According to r²SCAN+SOC, BaAgSi in P63/mmc has a D(E) averaged from about 0.2 eV below to about 0.2 eV above EF of 0.758 states/eV per atom.

At the LDA level, PtV2S4Se2 in C2/m (on the lattice of PtNb2S4Se2) shows a D(E) averaged from about 0.2 eV below to about 0.2 eV above EF of 0.231 states/eV per atom.

According to optB88-vdW, AlGa₃N₃As in P3m1, #156 has a D(E) averaged from about 0.2 eV below to about 0.2 eV above EF of 0.140 states/eV per atom.

According to HSEsol+SOC, CoAl7 in P2/m has a D(E) averaged from about 0.2 eV below to about 0.2 eV above EF of 0.322 states/eV per atom.